Calculated properties

According to r2SCAN meta-GGA, FeSe4Ta2 (#12) has a DOS(E_F) (with SOC) of 0.26 per eV per atom.

According to r2SCAN meta-GGA, Hf3NRh (#63) has a DOS(E_F) (with SOC) of 0.43 per eV per atom and a spin-orbit-corrected cohesive energy E_coh of 6.85 eV/atom.

At the r2SCAN meta-GGA level, Al4Au3La2Ru (#115) shows a DOS(E_F) (with SOC) of 0.48 per eV per atom.

According to r2SCAN+rVV10, La5P4Te (#71) has a DOS(E_F) (with SOC) of 0.23 per eV per atom.

According to r2SCAN meta-GGA, BiPd2Pt4 (#12) has a DOS(E_F) (with SOC) of 0.81 per eV per atom.

According to r2SCAN meta-GGA, O6OsRbRu (#74) has a DOS(E_F) (with SOC) of 0.25 per eV per atom and a spin-orbit-corrected cohesive energy E_coh of 4.83 eV/atom.

According to r2SCAN meta-GGA, BHf2In (#194) has a DOS(E_F) (with SOC) of 0.48 per eV per atom.

At the r2SCAN meta-GGA level, Ba2Au3Si (Pmm2) shows a DOS(E_F) (with SOC) of 0.52 per eV per atom.

At the r2SCAN meta-GGA level, Ba2Cu4SnSb3 (P-4m2) shows a DOS(E_F) (with SOC) of 0.30 per eV per atom.

According to r2SCAN meta-GGA, O7S3Si2Yb4 (#141) has a DOS(E_F) (with SOC) of 1.30 per eV per atom.

At the r2SCAN meta-GGA level, AlPt5Y (#123) shows a DOS(E_F) (with SOC) of 0.56 per eV per atom and a spin-orbit-corrected cohesive energy E_coh of 5.65 eV/atom.

According to r2SCAN+rVV10, AuMo6Te6 (#12) has a DOS(E_F) (with SOC) of 0.33 per eV per atom.

At the r2SCAN+rVV10 level, NiRhSb6 (#12) shows a DOS(E_F) (with SOC) of 0.37 per eV per atom.

At the r2SCAN meta-GGA level, Au2La2Ni (#12) shows a DOS(E_F) (with SOC) of 0.56 per eV per atom.

At the r2SCAN meta-GGA level, BaHg4Sr (#191) shows a DOS(E_F) (with SOC) of 0.73 per eV per atom.

At the r2SCAN meta-GGA level, Co2HfZn (#225) shows a DOS(E_F) (with SOC) of 0.40 per eV per atom and a spin-orbit-corrected cohesive energy E_coh of 4.44 eV/atom.

At the r2SCAN meta-GGA level, GeHf4Se5 (#12) shows a DOS(E_F) (with SOC) of 0.30 per eV per atom.

At the r2SCAN meta-GGA level, Pd12Sn3Te (P4/mmm) shows a DOS(E_F) (with SOC) of 0.32 per eV per atom.

At the r2SCAN+rVV10 level, Ba4I2PdTe (#10) shows a DOS(E_F) (with SOC) of 0.52 per eV per atom.

According to r2SCAN meta-GGA, Ir2OSc6 (#14) has a DOS(E_F) (with SOC) of 0.65 per eV per atom and a spin-orbit-corrected cohesive energy E_coh of 5.70 eV/atom.

According to r2SCAN meta-GGA, Al2CrIr2NiV2 (#115) has a DOS(E_F) (with SOC) of 0.51 per eV per atom and a spin-orbit-corrected cohesive energy E_coh of 5.26 eV/atom.

At the r2SCAN meta-GGA level, Ta6Nb3Zn (P21/m) shows a DOS(E_F) (with SOC) of 1.00 per eV per atom and a spin-orbit-corrected cohesive energy E_coh of 6.56 eV/atom.

According to r2SCAN+rVV10, BiGaSn2 (#160) has a DOS(E_F) (with SOC) of 0.45 per eV per atom.

According to r2SCAN meta-GGA, Mn4Nb3W (#47) has a DOS(E_F) (with SOC) of 0.39 per eV per atom and a spin-orbit-corrected cohesive energy E_coh of 4.86 eV/atom.